With a collision-limit estimate on ωB97M(2)//PBE0-D3(BJ), we obtain for the gas-phase reaction LaCp2(OEt) → LaCp2 + OEt (remark: not checked against measurements) a log10 of an upper bound on the high-pressure rate constant in s⁻¹ (200 °C) of -32.5, a log10 of an upper bound on the high-pressure rate constant in s⁻¹ (300 °C) of -23.4 and a log10 of an upper bound on the high-pressure rate constant in s⁻¹ (400 °C) of -17.0.
Calculations on gaseous NiF(dmamp) (name: (1-dimethylamino-2-methyl-2-propoxo)fluoronickel) with G0W0@ωB97X-D3(BJ)//ωB97X-D3(BJ) (remark: not checked against measurements) yield a binding energy of occupied level 25 (counted from the highest, with levels of like energy grouped) of 13.9 eV, a binding energy of occupied level 26 (counted from the highest, with levels of like energy grouped) of 14.2 eV, a binding energy of occupied level 27 (counted from the highest, with levels of like energy grouped) of 14.5 eV, a binding energy of occupied level 28 (counted from the highest, with levels of like energy grouped) of 14.6 eV, a binding energy of occupied level 29 (counted from the highest, with levels of like energy grouped) of 14.7 eV and a binding energy of occupied level 30 (counted from the highest, with levels of like energy grouped) of 14.7 eV.
With r²SCAN on HSE06 geometries, we obtain for the Al–Ti complex (Al_Si–Ti_Hf) in hafnon (HfSiO4) (charge 0, spin 1/2, about Cs symmetry, nucleus: Al with 4 O at 1.70 to 1.83 Å, part of the defect, 1.83 Å from the atom with the most spin) (remark: the sign means little, as η is near 1) a quadrupole coupling eQVzz/h of ²⁷Al of 11.9 MHz.
With LDA on PBEsol geometries, we obtain for antisite mixing between the sublattices of cubic OsAl (Pm-3m) (long-range order parameter 0.00, where 1 is ordered and 0 random, begun with parallel moments) (remark: run without spin, though such a defect may be magnetic; the lattice partly rebuilt itself on relaxing; a cell changed shape, which a film might not allow; relaxed without spin) a density of states at the Fermi level of 0.59 states/(eV atom) and an energy above the perfect crystal of 0.239 eV/atom.